With HSE06, we obtain for In₅PbSb₃Te in #1 (temperature: 300) (remark: without scattering by electrons; metallic, and in good metals electrons carry most of the heat; the lattice part leaves out scattering by electrons, so may be too high) a largest principal value of the lattice thermal conductivity tensor at room temperature (HSE06, phonon BTE) of 3.79 W/m·K, a directionally averaged lattice thermal conductivity κ_L of the isotopically pure crystal at room temperature from the HSE06 phonon BTE of 3.68 W/m·K, a 300 K lattice thermal conductivity (LTC) along a from the Peierls–Boltzmann equation using HSE06 of 3.76 W/m·K, a bb component of the lattice thermal conductivity tensor at room temperature (BTE with HSE06 force constants) of 3.62 W/m·K and a κ_L along c at room temperature (HSE06, phonon BTE) of 3.65 W/m·K.

With HSE06, we obtain for monoclinic sodium nickelate (temperature: 300) (remark: without scattering by spins) a largest principal value of the lattice thermal conductivity tensor at room temperature (HSE06, phonon BTE) of 32.85 W/m·K, a directionally averaged lattice thermal conductivity κ_L of the isotopically pure crystal at room temperature from the HSE06 phonon BTE of 17.81 W/m·K, a 300 K lattice thermal conductivity (LTC) along a from the Peierls–Boltzmann equation using HSE06 of 11.84 W/m·K, a bb component of the lattice thermal conductivity tensor at room temperature (BTE with HSE06 force constants) of 32.85 W/m·K and a κ_L along c at room temperature (HSE06, phonon BTE) of 7.85 W/m·K.